Simulation summary

With DFT-PBEsol, we obtain for Ge2N2O [Cc] a shortest distance from Ge to its first shell of neighbours of 1.794 Å and a longest distance from Ge to its first shell of neighbours of 1.859 Å.

With DFT-r2SCAN, we obtain for Ge5Se4Te [C2/m] (at 1.5 GPa) (remark: doubtful) a shortest distance from Ge to its first shell of neighbours of 2.712 Å and a longest distance from Ge to its first shell of neighbours of 2.911 Å.

Calculations on Ge2SiN4 [P21/m] with DFT-PBE yield a shortest distance from Ge to its first shell of neighbours of 1.839 Å and a longest distance from Ge to its first shell of neighbours of 1.870 Å.

With DFT-r2SCAN, we obtain for W3MoGeSi7 [Pm] a shortest distance from Ge to its first shell of neighbours of 2.618 Å and a longest distance from Ge to its first shell of neighbours of 2.665 Å.

Calculations on MgGeN2 [P3m1] (-1.6% uniaxial strain along [0001]) with DFT-PBE (remark: doubtful) yield a shortest distance from Ge to its first shell of neighbours of 1.782 Å and a longest distance from Ge to its first shell of neighbours of 1.782 Å.

With DFT-PBEsol, we obtain for monoclinic CoGe a shortest distance from Ge to its first shell of neighbours of 2.348 Å and a longest distance from Ge to its first shell of neighbours of 2.486 Å.

Calculations on GeHf2O6 [C222] (biaxial ε_∥ = -1%, (100) plane) with DFT-PBE (remark: doubtful) yield a shortest distance from Ge to its first shell of neighbours of 1.765 Å and a longest distance from Ge to its first shell of neighbours of 1.765 Å.

With DFT (LDA), we obtain for Pt2Pd2GeSi3 [Pm] a shortest distance from Ge to its first shell of neighbours of 2.489 Å and a longest distance from Ge to its first shell of neighbours of 2.869 Å.

Calculations on GeSi2N4 [Pm] with DFT-PBE yield a shortest distance from Ge to its first shell of neighbours of 1.819 Å and a longest distance from Ge to its first shell of neighbours of 1.865 Å.

Calculations on Ti2SiGe3 [C2] with DFT-r2SCAN yield a shortest distance from Ge to its first shell of neighbours of 2.596 Å and a longest distance from Ge to its first shell of neighbours of 2.879 Å.

With DFT-PBE, we obtain for K2Ge2Se5 [P21/m] a shortest distance from Ge to its first shell of neighbours of 2.303 Å and a longest distance from Ge to its first shell of neighbours of 2.425 Å.

With DFT-PBEsol, we obtain for ordered TiSi0.75Ge0.25 [P2/m] a shortest distance from Ge to its first shell of neighbours of 2.646 Å and a longest distance from Ge to its first shell of neighbours of 2.970 Å.

Calculations on WGeSi [C2/m] with DFT-r2SCAN yield a shortest distance from Ge to its first shell of neighbours of 2.617 Å and a longest distance from Ge to its first shell of neighbours of 2.777 Å.

With DFT-r2SCAN, we obtain for ordered PtGe0.375Si0.625 [Pm] a shortest distance from Ge to its first shell of neighbours of 2.496 Å and a longest distance from Ge to its first shell of neighbours of 2.949 Å.

Calculations on CoNi3GeSi3 [Pm] with DFT-r2SCAN yield a shortest distance from Ge to its first shell of neighbours of 2.333 Å and a longest distance from Ge to its first shell of neighbours of 2.653 Å.

With DFT-r2SCAN, we obtain for ordered Si0.125Ge0.875 [Cm] a shortest distance from Ge to its first shell of neighbours of 2.407 Å and a longest distance from Ge to its first shell of neighbours of 2.469 Å.